DFT results

When Tl3TeBr (space group C2/m, #12) (-3% isotropic strain within the (100) plane) is calculated with r²SCAN, the computed bandgap energy is 0.70 eV.

We ran revTPSS on body-centered cubic Mo (+0.8% isotropic strain within the (111) plane) and found that its ρ0λ within the basal plane is 6.139 10⁻¹⁶ Ω m², its ρ × λ parallel to the c axis is 6.159 10⁻¹⁶ Ω m², its strain energy Es is 3.054 meV/atom and its average in-plane stress (σxx + σyy)/2 (tensile > 0) is 3.776 GPa.